DFT results

r2SCAN-L predicts that tetragonal Ca3In2O6 (I4/mmm, tetragonal) (at 6 GPa) has a strong-absorption edge at α = 10 × 10⁴ cm⁻¹ of 4.245 eV, a reflectivity R(λ = 589 nm) of 13.26 %, a real refractive index (589 nm) of 2.145, an extinction coefficient at 589 nm of 0.001, a real refractive index (193 nm) of 2.405 and an extinction coefficient at 193 nm of 1.126.

MACE-MPA-0 (machine-learned potential) gives monoclinic NbZnCd2In3 (C2/m, monoclinic) a G_VRH of 36.33 GPa, an aggregate Young's modulus Y (VRH) of 93.33 GPa, a νH of 0.284, a polycrystalline longitudinal sound velocity of 3.970 km/s, an isotropic aggregate VS of 2.178 km/s and an elastic Debye temperature θD of 255.9 K.

HSE06+D3 gives 3R-MoSe2 (-1% uniaxial strain along [0001]) a me* of 0.53 m0. Measurements on MoSe2 (P63/mmc) find an electron mass of 0.8 m_e (monolayer).

rVV10 gives monoclinic C6H14Se5 (C2, monoclinic) (at 3 GPa) a V/N of 10.8 A^3/atom.

PBEsol+SOC gives V2TeSe6 (P-31m) (on the lattice of Sn2TeSe6) an electronic density of states near the Fermi level (within about 0.2 eV) of 1.115 states/eV per atom, a maximum local spin moment of 1.374 Bohr magnetons and a largest absolute orbital contribution to an atom's magnetic moment of 0.071 Bohr magnetons.

PBEsol gives monoclinic Sr2MgO2I2 (C2/m, monoclinic) (-1% biaxial strain in the (001) plane) a V/N of 23.9 A^3/atom.

r2SCAN+D3(BJ)-ATM+SOC gives hexagonal W2N3 (P63/mmc, hexagonal) (at 6 GPa) an electronic density of states near the Fermi level (within about 0.2 eV) of 0.359 states/eV per atom.

OFR2 predicts that BaNdMn2O6 (P4/mmm) (remark: doubtful: the cell isn't fully relaxed) has an electronic density of states near the Fermi level (within about 0.2 eV) of 0.128 states/eV per atom, a spin polarization near EF of 98.88 % and a maximum local spin moment of 3.188 Bohr magnetons.

HSE06 gives monoclinic InGaAl8As4P6 (Pm, monoclinic) a length of lattice vector a of 6.853 angstrom, a cell length b of 3.952 angstrom, a lattice parameter c of 16.30 angstrom, a mass per unit volume of 3.365 g/cm^3, a mean NN distance of 2.394 angstrom and an angle between the a and c axes of the conventional cell of 98.10 degrees.

TPSS predicts that orthorhombic MgTiO3 (Cmcm, orthorhombic) (on the lattice of MgSiO3) has a hole effective mass mh* harmonically averaged over directions of 0.729 m0.

PBEsol predicts that cubic In6Al2O (Fm-3m, cubic) (on the lattice of Sc6Al2O) has a polycrystalline longitudinal sound velocity of 4.198 km/s, an isotropic aggregate VS of 1.416 km/s and an elastic Debye temperature θD of 180.8 K.

HSE06 gives triclinic Ag4CdHgSn2S4Se4 (P1, triclinic) (at 1 GPa) a calculated E_gap of 0.91 eV.